DFT results

Within r²SCAN+rVV10, a shorted capacitor of polar (Pca21) HfO2 (001) between NiSi2(110) electrodes (8 cation planes thick, fluorite-type NiSi2 strained to fit the film, abrupt single-domain model, polarization counted from cubic fluorite, polarized from bottom to top, with one O moved from the film's outermost layer into the electrode at the bottom interface, one per 79 Å², neutral cell) (remark: not checked against measurements) is found to have a defect-induced Bader electron gain of the bottom electrode's own atoms of 0.14, a number of electrons donated by the defect to the top electrode's own atoms (Bader analysis) of -0.29, a Bader charge on the moved O atom of -1.62 e and a depth of the moved O beyond the electrode's first metal plane of 2.44 Å. Within r²SCAN+rVV10, the Mo/o-Hf0.5Zr0.5O2/Mo stack in short circuit ((001)-oriented Pca2_1 film, (110)-oriented metal) (8 cation planes thick, ordered alloy, bcc Mo strained to fit the film, abrupt single-domain model, polarization counted from cubic fluorite, polarized from bottom to top, with one added H atom between cation planes 5 and 6 from the bottom, one per 79 Å², neutral cell) (remark: not checked against measurements) is found to have a defect-induced Bader electron gain of the bottom electrode's own atoms of 0.08, a number of electrons donated by the defect to the top electrode's own atoms (Bader analysis) of 0.21 and a Bader charge of the added H of 0.59 e. Within r²SCAN+rVV10, a RuAl(110)/FE-ZrO2(001) (Pca2_1)/RuAl(110) junction at zero bias (short circuit) (8 cation planes thick, CsCl-type RuAl strained to fit the film, abrupt single-domain model, polarization counted from cubic fluorite, polarized from bottom to top, with one O moved from the film's outermost layer into the electrode at the bottom interface, one per 80 Å², neutral cell) (remark: not checked against measurements) is found to have a defect-induced Bader electron gain of the bottom electrode's own atoms of -0.52, a number of electrons donated by the defect to the top electrode's own atoms (Bader analysis) of 0.19, a Bader charge on the moved O atom of -1.42 e and a depth of the moved O beyond the electrode's first metal plane of 0.91 Å.